First-principles data

wurtzite AlN in P6_3mc, silicon–hafnium complex (Si_Al–Hf_Al), charge -1, spin 1/2, about Cs symmetry, nucleus: N with 3 Al at 1.86 to 1.89 Å and 1 Hf at 2.11 Å, 2.11 Å from the atom with the most spin, mean of 2 alike | HSE06 | ¹⁴N Fermi contact hyperfine constant 1.73 MHz | axial part b of the ¹⁴N hyperfine interaction (A∥ = a_iso + 2b) 1.43 MHz | CQ(¹⁴N) -0.91 MHz | asymmetry parameter η 0.47 | N↑ − N↓ in the atom's Voronoi cell 0.042 electrons | s-orbital spin population in the atom's PAW sphere 0.001 electrons
wurtzite GaN, platinum-on-gallium substitution (Pt_Ga), charge +1, spin 1, about Cs symmetry, nucleus: N with 3 Ga at 1.95 to 1.96 Å and 1 Pt at 2.11 Å, 2.11 Å from the atom with the most spin | DD-PBE0 on HSE06 geometries (remark: the ground state is unsure) | ¹⁴N Fermi contact hyperfine constant 17.4 MHz | axial part b of the ¹⁴N hyperfine interaction (A∥ = a_iso + 2b) 6.58 MHz | CQ(¹⁴N) 1.50 MHz | N↑ − N↓ in the atom's Voronoi cell 0.329 electrons